DFT results

* CoSi2(111) (bare, Si-Co-Si termination), C atom (in CF2; bonded to 2 F, and to Si and Co of the surface) of reacted CF3 (split into CF2 (on Co and Si) and F (on Si)), θ = 0.91 nm⁻²: r2SCAN ΔSCF on r2SCAN+rVV10 geometries (remark: not checked against measurements; other products may be lower) core-level C 1s binding-energy shift (relative to C bonded to 4 H in gaseous CH4, after adding the adsorbate-free surface's work function) 0.99 eV, initial-state part of the C 1s shift (relative to C bonded to 4 H in gaseous CH4, after adding the adsorbate-free surface's work function) 5.86 eV, final-state (screening) part of the C 1s shift (relative to C bonded to 4 H in gaseous CH4, after adding the adsorbate-free surface's work function) -4.87 eV
* clean m-HfO2(001), surface Hf atom (bonded to 6 O; 0.8 Å below the adsorbate-free surface's top heavy atom) beside intact adsorbed acetic acid, θ = 0.95 nm⁻²: PBEsol ΔSCF on r2SCAN+rVV10 geometries (remark: its lab check passed, but had no case like this; the surface is metastable, as it has a lower form; its calibration, in a metal, may not carry over; at best metastable, as a reacted form is lower; a bond of the surface opens; less sure for a transition metal in a compound) core-level Hf 4f7/2 binding energy (from the vacuum level of the adsorbate-free surface, calibrated to one measured line) 21.94 eV
* O3 adsorbate on the (101) surface of α-cristobalite SiO2 with a single silanol coverage of 4.9 per nm², undissociated, 0.61 molecules/nm²: RPBE-D3//r2SCAN+rVV10 (remark: the same calculation in r2SCAN+rVV10 missed its lab check) adsorption energy (negative if bound) -0.19 eV
* O-site N dopant in low-density a-InGaZnO4 (5.24 g/cc), O site, original bond lengths 1.82 Å (Ga), 2.15 Å (In), 2.19 Å (In): HSE (remark: a learned potential made the glass; not checked against measurements, and a related check on crystals missed; the RPA puts such levels lower in energy; one site in one model) transition level below conduction band (+1/-1) 0.91 eV
* gas-phase reaction Sn(nPr)4 → Sn(nPr)3 + nPr: PBE0-D3(BJ) Sn-C distance to the leaving ligand in the reactant 2.169 Å, total Wiberg-Mayer bond order to the leaving ligand 0.86, relaxed force constant of the bond that breaks 196 N/m, Bader charge on the leaving ligand in the reactant -0.38 e, electronic dissociation energy to unrelaxed fragments 316 kJ/mol
* diamond cubic silicon, H_{i}–Au_{Si} complex, charge -1, C1 but nearly Cs symmetry, local vibrational mode: the only one, mainly a stretch of Au-H: PBEsol at r2SCAN's lattice harmonic wavenumber (64-site cell, one k-point) 1787 cm-1
* the aqueous oxidation of the Ge-H bond of GeH(GeH3)2-H (a cluster model of germanium) by peracetic acid with HF, 3 further explicit waters, etchant at 1 mol/L, its parts already together, one-step oxidation: r2SCAN-D4/SMD//B3LYP-D4 (remark: this method missed its lab check; the change with temperature is unreliable; B3LYP-D4 and ωB97M-V disagree, so the saddle may be misplaced; ωB97M-V's barriers for Ge and SiGe are far above those from measured etch rates) log10 of the Eyring rate per bond in s⁻¹ (80 °C, 1 mol/L of preassociated etchant) 2.2
* H_i in a-In-Ga-Zn-O (In:Ga:Zn = 2:1:3), charge +1 (hydroxyl), O–Zn bond lengths 2.00 and 2.04 Å, O–In 2.46 Å, H to next O 1.77 Å: r²SCAN (remark: a learned potential made the glass; this method's wavenumbers just missed their lab check) harmonic O-H stretch wavenumber 3132 cm-1, O-H bond length 0.995 Å, Bader charge of H 0.61 e
* the reaction Ti(CH3)2(Cp)* → Ti(CH3)(Cp)* + CH3* on Si-terminated C49-TiSi2(021) (axes a < c < b): RPBE//rev-vdW-DF2 activation barrier from the adsorbed reactant 0.50 eV
* Hf(NMe2)4 adsorbed on chlorinated rutile TiO2(110), with 2.6 terminal Cl and 2.6 bridging Cl per nm², undissociated, 0.87 molecules/nm²: HSE06-D3//r2SCAN+rVV10 (remark: not checked against measurements; the program warned about an electronic state; partly dissociated, with a bond stretched by over 18%; the gap nearly closes, so it's sensitive to the cell and method; depends on the slab's thickness; at best metastable, as a reacted form is lower in r2SCAN+rVV10) adsorption energy (negative if bound) -1.26 eV
* pristine Al(111), C atom (in C2H6Si; bonded to 3 H and Si; one of 2 alike) of the adsorbed product of the step SiMe3* → SiMe2* + Me* (earlier: SiMe3(NMe2) dissociates at its bond to NMe2), θ = 0.91 nm⁻²: RPBE ΔSCF on r2SCAN+rVV10 geometries (remark: not checked against measurements; the product may have lower forms) core-level C 1s binding-energy shift (relative to C bonded to 3 H and Si in gaseous SiMe3(NMe2), after adding the adsorbate-free surface's work function) -1.83 eV
* Hf-doped rutile TiO2 (2 Hf replacing Ti in 8 formula units), single SQS, zero stress, space group P1, ideal rutile axes with a ≤ b: r2SCAN+rVV10 (remark: not checked against measurements; the cell is polar, so this may be a frozen ferroelectric's response; undoped rutile TiO2 comes out much too soft; includes local shifts around the defects) ionic polarization from formal charges 10.3 μC/cm²
* gas-phase ion-pair formation e⁻ + Si(NH2)(NMe2)3 → Si(NH2)(NMe2)2⁺ + NMe2⁻ + e⁻: ωB97M-V//ωB97X-D3(BJ) (remark: not checked against measurements) thermochemical threshold energy at 0 K 8.74 eV
* neutral Mg atom interacting with a neutral Ru atom in vacuum, lowest state found, head-on (180° c.m. scattering), c.m. energies: scalar-relativistic MP2 (remark: not checked against measurements; less sure, as one determinant describes the pair poorly) distance of closest approach (at 1 eV) 1.882 Å, distance of closest approach (at 1000 eV) 0.504 Å
* SiCl3OC(CH3)(CHC(CH3)(O))(a) fragmentation to acac(a) + SiCl3(a) on (011)-oriented IrSi with a terminating layer of Si (axes chosen so that b < a < c), acac: acetylacetonate: harmonic transition-state theory on optB88-vdW//rev-vdW-DF2 (remark: the same calculation in rev-vdW-DF2 missed its lab check on barriers; a lower, chelated state may have been missed) log10 of the forward rate constant in s⁻¹ (200 °C) -5.1, log10 of the forward rate constant in s⁻¹ (300 °C) -1.8, log10 of the forward rate constant in s⁻¹ (400 °C) 0.5
* bare InP(110) surface, O atom (in ClMoO2; bonded to Mo, and to In of the surface; one of 2 alike) of the adsorbed product of the step MoO2Cl2 → MoO2Cl* + Cl*, θ = 0.68 nm⁻²: PBEsol ΔSCF on r2SCAN+rVV10 geometries (remark: its lab check passed, but had no case like this; the product may have lower forms; less sure, as electrons probably drifted into a level that the hole pulls down) core-level O 1s binding energy (from the vacuum level of the adsorbate-free surface, calibrated to one measured line) 536.00 eV
* a shorted capacitor of polar (Pca21) Hf0.5Zr0.5O2 (001) between Ti-ended TiN(111) electrodes, 8 cation planes thick, ordered alloy, rock-salt TiN strained to fit the film, abrupt single-domain model, polarization counted from cubic fluorite, with 1/6 O added for each outermost cation at its top interface: TASK on r2SCAN+rVV10 geometries (remark: not checked against measurements; sensitive to spin; such voltages were far off in lab checks, mostly with the wrong sign) built-in voltage (top electron barrier minus bottom, at zero displacement field) 0.15 V
* Si(001)-(2×1) with H on the surrounding sites and one Ga atom in the nearest non-bonded equivalent top-layer site, reaction Ge2H6(g) → GeH3* + GeH3* (dissociative adsorption) at the two atoms of one dimer (bare Si and bare Si), no hydrogen adsorbed on gallium, 2.36 nm^2 supercell: r2SCAN+rVV10 zero-point correction to the adsorption energy before reaction -0.01 eV, zero-point correction to the reaction energy (from the separated reactants to the product) 0.03 eV
* Si dangling bond (backed by three C) with added F near the interface of nitrided SiO2 on the polar faces of 4H-SiC, 0.7 Å into the 4H-SiC from interface 1, the Si face, (0001), of 4H-SiC against nitrided SiO2: r²SCAN (remark: one site in one model; the site was built around H, so may be tight; a lower structure may be missing; not checked against measurements) binding energy (positive if bound) relative to interstitial F 7.3 Å into the 4H-SiC (Fermi level at the VBM of 4H-SiC) 5.54 eV, binding energy (positive if bound) relative to interstitial F 7.3 Å into the 4H-SiC (Fermi level at mid-gap of 4H-SiC) 6.55 eV, binding energy (positive if bound) relative to interstitial F 7.3 Å into the 4H-SiC (Fermi level at the CBM of 4H-SiC) 5.09 eV
* N at the Σ9 symmetric tilt grain boundary with [1-10] tilt axis and (221) habit plane in fcc Ir, solute coverage of one atom per 0.89 nm²: GGA-PBEsol (remark: only its sign in r2SCAN was checked against measurements) Rice-Wang change in the work of separation per solute atom (negative if embrittling) (solute left where the cleavage finds it) -1.95 eV
* amorphous In-Ga oxide (In:Ga = 3:1), O atom (bonded to 3 In and 1 Ga; 3.78 Å from the defect) at an O vacancy holding two H (charge +2; as one H on metal and a hydroxyl; the missing O was bonded to 3 In; nearest metals In at 1.8 Å, In at 2.2 Å, In at 2.3 Å, In at 3.7 Å and In at 3.7 Å): LAK on r2SCAN geometries (remark: such values missed their lab check; a learned potential made the glass) quadrupole coupling C_Q of ¹⁷O 2.30 MHz
* nickel monosilicide (NiSi) (space group Pnma), point defect Mo_{Ni}: r²SCAN (remark: not checked against measurements) solution energy (against bulk Mo and bulk Ni) 1.51 eV
* gaseous CoF2(NH2), name: amidodifluorocobalt: r2SCAN-D4//ωB97X-D3(BJ) electronic energy of the triplet relative to the quintet 0.39 eV
* gaseous Cu(acac)(N2)⁻, doublet, anion of: (acetylacetonato)(dinitrogen)copper: ωB97X-D3(BJ) (remark: the ion is at best metastable) shortest Cu-O distance (center to ligand) 2.071 Å, longest Cu-O distance (center to ligand) 2.080 Å, Cu-N distance (center to ligand) 1.881 Å, smallest N-Cu-O angle 134 degrees, largest N-Cu-O angle 135 degrees, O-Cu-O angle 89 degrees